Computed values

Task: estimate the HSE06 result for Sc4CoCu3 [P4/mmm] (-3.6% biaxial (001) strain at constant perpendicular cell length) (remark: doubtful).
Answer: total magnetic moment per atom 0.1 μB/atom

Q: What does SCAN+rVV10 give for Rb3OsO4 [I4/mmm]?
A: The total magnetic moment per atom is 0.1 μB/atom.

Task: estimate the r²SCAN result for MoGeO4 [P-421m].
Answer: total magnetic moment per atom 0.3 μB/atom

Q: What does rev-vdW-DF2 give for HfVSn2S8 [P3m1]?
A: The total magnetic moment per atom is 0.1 μB/atom.

Task: estimate the LDA result for MnAsS4 [C2/m] (ferromagnetic alignment).
Answer: total magnetic moment per atom 0.3 μB/atom

Q: What does GGA-PBEsol give for AgCu2MnSe4 [P1]?
A: The total magnetic moment per atom is 0.3 μB/atom.

Q: What does GGA-PBEsol give for MnFe5Al6 [P4/mmm]?
A: The total magnetic moment per atom is 0.4 μB/atom.

Q: What does r²SCAN give for RbCaVI2Cl4 [C2] (FM spin arrangement)?
A: The total magnetic moment per atom is 0.2 μB/atom.

Task: estimate the mBEEF result for Fe3CoNi8 [Cmmm].
Answer: total magnetic moment per atom 1.4 μB/atom

Q: What does rev-vdW-DF2 give for vanadium(IV) telluride [R3m]?
A: The total magnetic moment per atom is 0.3 μB/atom.

Task: estimate the MS-PBEl result for CsCo2Se2 [I4/mmm] (remark: doubtful: it relaxed to a cell whose proportions differ from the given one's by over 8%).
Answer: total magnetic moment per atom 1.0 μB/atom

Task: estimate the HSE06+D3(BJ) result for UNTe [P4/nmm].
Answer: total magnetic moment per atom 0.3 μB/atom

Q: What does GGA-PBEsol give for FeRh2S4 [P-1] (with the lattice vectors of FeRh2Se4)?
A: The total magnetic moment per atom is 0.0 μB/atom.

Q: What does GGA-PBEsol give for Y2CrAlO6 [P4/mmm] (remark: not the ground state)?
A: The total magnetic moment per atom is 0.3 μB/atom.

Q: What does optPBE-vdW give for SrCrO2 [P4/mmm] (under biaxial strain of +1% in the (100) plane)?
A: The total magnetic moment per atom is 0.0 μB/atom.

Q: What does MS2 give for NbCo3Ge2 [P63/mmc]?
A: The total magnetic moment per atom is 0.1 μB/atom.

Task: estimate the HSE06 result for Co4In3Ge [P4/mmm] (pressurized to 10 GPa).
Answer: total magnetic moment per atom 0.5 μB/atom

Task: estimate the GGA-PBEsol result for MnPb4 [Fmmm] (+2% biaxial strain in the (001) plane, other dimensions held) (remark: not the ground state).
Answer: total magnetic moment per atom 0.0 μB/atom

Task: estimate the GGA-PBEsol result for CdGd3O [R-3m].
Answer: total magnetic moment per atom 0.0 μB/atom

Q: What does r²SCAN give for Ru3Co2 [I4/mmm] (+1.2% [001] uniaxial strain) (remark: doubtful: it relaxed to a cell whose proportions differ from the given one's by over 8%)?
A: The total magnetic moment per atom is 1.0 μB/atom.

Q: What does GGA-PBEsol give for Au2Cu2O3 [I41/amd] (remark: doubtful)?
A: The total magnetic moment per atom is 0.1 μB/atom.

Q: What does BEEF-vdW give for Cr2Ni2AgAu3 [Fmmm] (on the lattice of Cr2Pd2AgAu3)?
A: The total magnetic moment per atom is 1.1 μB/atom.

Q: What does HSE06 give for TiMoReS6 [P3m1]?
A: The total magnetic moment per atom is 0.1 μB/atom.

In the lab, Co (Fm-3m) shows a saturation moment per atom of 1.7 μB (close-packed cubic).
Q: What does r²SCAN give for beta-cobalt metal?
A: The total magnetic moment per atom is 1.9 μB/atom.